Simulation summary

Crystal  Space group  Method  Volume per atom [Å3/atom]
Zr2O  Pnnm, orthorhombic  GGA-PBEsol  15.4
Ba3Sr5S8  Amm2  MACE-MPA-0 (machine-learned potential)  30.1